Simulation summary

* a-InGaZnO₄ (low density, 5.24 g/cc), O atom (bonded to 2 In and 1 Ga; 2.75 Å from the defect) at interstitial H (charge +1; as a hydroxyl; nearest metals Ga at 2.5 Å, Ga at 2.6 Å, Zn at 2.6 Å, In at 2.7 Å and Ga at 2.9 Å): HSE06 on r2SCAN geometries (remark: such values missed their lab check; a learned potential made the glass) ¹⁷O NMR quadrupolar coupling parameter C_Q 6.47 MHz